{"compound": "In-Ga-Zn oxide (amorphous, 2:3:1 metal atomic ratio)", "system": "Zn atom (bonded to 4 O at 1.90 to 2.19 Å), defect-free, quenched sample 6", "method": "HSE06 on r2SCAN geometries", "remark": "such values missed their lab check; a learned potential made the glass", "quadrupole coupling C_Q of ⁶⁷Zn [MHz]": 30.1}
{"compound": "amorphous ternary oxide containing gallium and zinc in a mole ratio of 1 to 5", "system": "Zn atom (bonded to 4 O; 2.45 Å from the defect) at interstitial H (charge -1; as a hydroxyl; nearest metals Ga at 2.4 Å, Zn at 2.4 Å, Zn at 2.8 Å, Zn at 3.0 Å and Zn at 3.1 Å)", "method": "DFT (r2SCAN)", "remark": "such values missed their lab check; a learned potential made the glass; metals trap two of the electrons, and in HSE06 such forms are almost never as stable as charge +1; includes a lasting rearrangement of the glass", "quadrupole coupling C_Q of ⁶⁷Zn [MHz]": 18.7, "field-gradient asymmetry η": 0.37}
{"compound": "amorphous In-Zn oxide (In:Zn = 1:5)", "system": "Zn atom (bonded to 4 O; 2.69 Å from the defect) at an O vacancy (charge 0; the missing O was bonded to 1 In and 3 Zn; nearest metals In at 2.1 Å, Zn at 2.2 Å, Zn at 2.5 Å, Zn at 2.7 Å and Zn at 3.1 Å)", "method": "DFT (r2SCAN)", "remark": "such values missed their lab check; a learned potential made the glass; it may ionize in a larger cell", "quadrupole coupling C_Q of ⁶⁷Zn [MHz]": -35.1, "field-gradient asymmetry η": 0.76}
{"compound": "In-Ga-Zn oxide (amorphous, 1:1:2 metal atomic ratio)", "system": "Zn atom (bonded to 4 O; 2.60 Å from the defect) at an O vacancy (charge +2; the missing O was bonded to 4 Zn; nearest metals Zn at 2.2 Å, Zn at 2.5 Å, Zn at 2.6 Å, Ga at 3.3 Å and Ga at 3.6 Å)", "method": "LAK on r2SCAN geometries", "remark": "such values missed their lab check; a learned potential made the glass", "quadrupole coupling C_Q of ⁶⁷Zn [MHz]": 28.0}
{"compound": "amorphous In-Ga-Zn oxide (In:Ga:Zn = 3:2:1)", "system": "Zn atom (bonded to 5 O at 1.97 to 2.16 Å), defect-free, quenched sample 4", "method": "HSE06 on r2SCAN geometries", "remark": "such values missed their lab check; a learned potential made the glass", "quadrupole coupling C_Q of ⁶⁷Zn [MHz]": 8.6}
{"compound": "amorphous ternary oxide containing indium and zinc in a mole ratio of 5 to 1", "system": "Zn atom (bonded to 4 O at 1.93 to 1.99 Å), defect-free, quenched sample 3", "method": "HSE06 on r2SCAN geometries", "remark": "such values missed their lab check; a learned potential made the glass", "quadrupole coupling C_Q of ⁶⁷Zn [MHz]": 19.2}
{"compound": "In-Ga-Zn oxide (amorphous, 2:1:3 metal atomic ratio)", "system": "Zn atom (bonded to 5 O; 2.98 Å from the defect) at interstitial H (charge -1; as H on metal; nearest metals Zn at 1.7 Å, Ga at 1.8 Å, In at 2.6 Å, Ga at 3.0 Å and Zn at 3.0 Å)", "method": "DFT (r2SCAN)", "remark": "such values missed their lab check; a learned potential made the glass; usually not the lowest form at this charge", "quadrupole coupling C_Q of ⁶⁷Zn [MHz]": 11.7, "field-gradient asymmetry η": 0.24}
{"compound": "In-Ga-Zn oxide (amorphous, 1:1:4 metal atomic ratio)", "system": "Zn atom (bonded to 4 O at 1.91 to 2.08 Å), defect-free, quenched sample 5", "method": "DFT (r2SCAN)", "remark": "such values missed their lab check; a learned potential made the glass", "quadrupole coupling C_Q of ⁶⁷Zn [MHz]": 23.8, "field-gradient asymmetry η": 0.65}
{"compound": "In-Ga-Zn oxide (amorphous, 1:3:6 metal atomic ratio)", "system": "Zn atom (bonded to 5 O at 2.04 to 2.25 Å), defect-free, quenched sample 6", "method": "DFT (r2SCAN)", "remark": "such values missed their lab check; a learned potential made the glass", "quadrupole coupling C_Q of ⁶⁷Zn [MHz]": 28.2, "field-gradient asymmetry η": 0.08}
{"compound": "amorphous ternary oxide containing gallium and zinc in a mole ratio of 2 to 1", "system": "Zn atom (bonded to 4 O at 1.90 to 2.09 Å), defect-free, quenched sample 4", "method": "HSE06 on r2SCAN geometries", "remark": "such values missed their lab check; a learned potential made the glass", "quadrupole coupling C_Q of ⁶⁷Zn [MHz]": -21.6}
{"compound": "In-Ga-Zn oxide (amorphous, 1:3:2 metal atomic ratio)", "system": "Zn atom (neighbours O at 1.95, 1.97 and 2.01 Å; H at 1.72 Å; nearest metal Zn at 2.89 Å; 1.7 Å from the defect) at an O vacancy holding two H (charge 0; as two H on metals; the missing O was bonded to 1 Ga and 3 Zn; nearest metals Zn at 1.7 Å, Zn at 2.0 Å, Ga at 2.3 Å, Zn at 2.9 Å and Ga at 3.2 Å)", "method": "DFT (r2SCAN)", "remark": "such values missed their lab check; a learned potential made the glass", "quadrupole coupling C_Q of ⁶⁷Zn [MHz]": -12.4, "field-gradient asymmetry η": 0.12}
{"compound": "amorphous ternary oxide containing gallium and zinc in a mole ratio of 5 to 1", "system": "Zn atom (bonded to 4 O; 3.08 Å from the defect) at an O vacancy with one H 4.0 Å away (charge +1; as H on metal; the missing O was bonded to 3 Ga; the metals nearest to the vacant site are Ga at 1.7 Å, Ga at 2.1 Å, Ga at 2.4 Å, Ga at 3.0 Å and Ga at 3.4 Å)", "method": "LAK on r2SCAN geometries", "remark": "such values missed their lab check; a learned potential made the glass; includes a lasting rearrangement of the glass", "quadrupole coupling C_Q of ⁶⁷Zn [MHz]": -13.3}